Simulation summary

Task: estimate the DFT-HSE06 result for CuAlTe2 (I-42d).
Answer: calculated electronic band gap 2.2 eV
Experiment gives it a band gap of 2.06 eV.

Task: estimate the DFT-HSE06 result for monoclinic ReW2Ba2CsO12 (P2/c).
Answer: calculated electronic band gap 4.8 eV

Q: What does optB86b-vdW give for delafossite CuYO2 (R-3m)?
A: The calculated electronic band gap is 2.7 eV.
In experiments on CuYO2 (phase not stated), the optical gap is 3.5 eV.

Q: What does DFT-r2SCAN give for thortveitite-type In2Ge2O7 (C2/m)?
A: The calculated electronic band gap is 2.7 eV.
Experimentally, it has a band gap of 4.43 eV.